Simulation summary

Within r2SCAN meta-GGA, Mg2Au6Zn (space group P42/mnm) is found to have a calculated bandgap of 0.00 eV.

Within r2SCAN meta-GGA, BaSc2O7B2 (space group R32) is found to have a 5p orbital population per Ba atom (occupied states) of 5.9, an occupied Ba 5p band center relative to the valence band maximum of -10.49 eV, a 3d orbital population per Sc atom (occupied states) of 1.2, an occupied Sc 3d band center relative to the valence band maximum of -2.11 eV, a 2p orbital population per B atom (occupied states) of 1.0 and an occupied B 2p band center relative to the valence band maximum of -4.05 eV.

Ni9NbAs2 (space group P4/mmm) was studied in r2SCAN meta-GGA, where its intraband plasma frequency equals 2.54 eV, its rms Fermi velocity ⟨v_F²⟩^(1/2) equals 2.60 ×10⁵ m/s, its interconnect figure of merit ρλ equals 21.8 ×10⁻¹⁶ Ω m², its plasma frequency along the direction where it is lowest equals 2.04 eV, its largest principal value of ω_p equals 2.76 eV and its ρλ along the most favorable axis equals 18.8 ×10⁻¹⁶ Ω m².

Within r2SCAN meta-GGA, Bi2RhZr4 (space group I4/mcm) is found to have a L* of 74, a CIE 1976 a* coordinate of 2, a CIE b* of 3 and a CIELAB chroma C* of 4.

C12H8N2O7S (space group Cc) was studied in r²SCAN+rVV10, where its V_zz at the S nucleus equals 8.31 ×10²¹ V/m², its asymmetry parameter of the electric field gradient at S equals 0.09, its absolute value of eQV_zz/h at the sulfur nucleus equals 13.9 MHz and its highest NQR transition frequency for S equals 6.98 MHz.

Within r2SCAN meta-GGA, Pt4Hf3 (space group R-3) is found to have a dip position in the reflection spectrum of 400 nm and a reflectivity at the bottom of the spectral dip of 40 %.

Sr5As2OSe (space group Cmc21) was studied in HSE06 hybrid DFT, where its calculated direct band gap equals 1.69 eV and its calculated SOC-corrected band gap equals 1.60 eV.

Ga4PtPd3Y2 (space group P-4m2) was studied in r2SCAN meta-GGA (remark: elastically unstable), where its theoretical density equals 8.85 g/cm3.

Within r2SCAN meta-GGA, PtIrZr4 (space group P4/mcc) is found to have a reflectivity (450 nm) of 50 %, a reflectivity (550 nm) of 56 %, a reflectivity (633 nm) of 60 % and a reflectivity (650 nm) of 61 %.

Within r2SCAN meta-GGA, AlMn5Nb2B2 (space group P4/mbm) is found to have an absolute value of eQV_zz/h at the aluminum nucleus of 1.26 MHz, a highest NQR transition frequency for Al of 0.377 MHz, a V_zz at the B nucleus of -0.52 ×10²¹ V/m², an asymmetry parameter of the electric field gradient at B of 0.06, an absolute value of eQV_zz/h at the boron nucleus of 0.514 MHz and a highest NQR transition frequency for B of 0.257 MHz.

CdKRbCl4 (space group I4mm) was studied in r²SCAN+rVV10, where its in-plane electron effective mass m*_ab equals 0.42 m_0 and its electron effective mass along c equals 0.95 m_0.

TiNbPdZn (space group P4mm) was studied in r2SCAN meta-GGA, where its V_zz at the Ti nucleus equals -1.87 ×10²¹ V/m², its asymmetry parameter of the electric field gradient at Ti equals 0.00, its absolute value of eQV_zz/h at the titanium nucleus equals 11.1 MHz, its highest NQR transition frequency for Ti equals 2.39 MHz, its V_zz at the Nb nucleus equals -0.63 ×10²¹ V/m² and its asymmetry parameter of the electric field gradient at Nb equals 0.00.

C32H30Cl2N6Pd (space group C2) was studied in r²SCAN+rVV10, where its 2p orbital population per C atom (occupied states) equals 2.9, its occupied C 2p band center relative to the valence band maximum equals -4.85 eV, its 3p orbital population per Cl atom (occupied states) equals 5.6 and its occupied Cl 3p band center relative to the valence band maximum equals -1.25 eV.

Within r2SCAN meta-GGA, CuCoHfSc (space group F-43m) is found to have a net spin moment of 0.12 Bohr magnetons per atom.

Within r2SCAN meta-GGA, Pd4MgLa (space group F-43m) is found to have an average atomic basin volume of lanthanum from Bader analysis of 20.8 Å³, an average atomic basin volume of magnesium from Bader analysis of 7.9 Å³ and an average atomic basin volume of palladium from Bader analysis of 20.7 Å³.

Within r2SCAN meta-GGA, AlOsNbLi (space group F-43m) is found to have a L* of 75, a CIE 1976 a* coordinate of -4, a CIE b* of 5 and a CIELAB chroma C* of 6.